Task: estimate the r2SCAN result for tetragonal Sc₅Co₄Ga (P4/mmm).
Answer: average DOS within approximately ±0.2 eV of the Fermi level 0.367 states/eV per atom, degree of spin polarisation around EF 14.68 % and maximum site-projected spin moment 1.167 μ_B

Task: estimate the LDA result for cubic V₄N (Pm3̄m).
Answer: average DOS within approximately ±0.2 eV of the Fermi level 1.264 states/eV per atom

Q: What does r2SCAN+rVV10 give for WCo4Al5 (P4/mmm) (remark: doubtful: the cells may be in different spin or electronic states, so their differences needn't come from the stated change)?
A: The average DOS within approximately ±0.2 eV of the Fermi level is 0.331 states/eV per atom.

Q: What does PBEsol give for hexagonal La₂NiCuGe₂ (P6̄m2) (+2% biaxial strain in (0001), no Poisson relaxation)?
A: The average DOS within approximately ±0.2 eV of the Fermi level is 0.791 states/eV per atom, the energy relative to the unstrained structure is 11.46 meV atom⁻¹ and the mean biaxial stress (tension positive) is 4.134 GPa.